First-principles data

With transition-state theory on rev-vdW-DF2//r²SCAN+rVV10 (no better than guessing on published processes), we obtain for the initial uptake of MoCl5 after the inhibitor butylphosphonic acid (100 Pa; a layer with a one-molecule gap in each cell wherever it stays) on bare Cu(111) versus amorphous SiO2 with 4.1 OH per nm² (precursor at 10 Pa) (remark: this method missed its lab check on sticking probabilities; first steps on ideal surfaces, not a film's selectivity; one patch of a glass that a learned potential made; the slab has a lower form; this approach missed its lab check on selectivity; uptake on Cu(111) is rough) a log10 uptake rate on Cu(111) minus log10 uptake rate on SiO2 at 550 °C of 0.1.